Simulation summary

## Bi2HfTeO7 [P1]
r2SCAN+D3 results
total magnetic moment per atom: 0.00 Bohr magnetons per atom

## TaMoO$_{4}$ [P2/c, #13]
r2SCAN+rVV10 results
enthalpy of formation: -2.60 eV/atom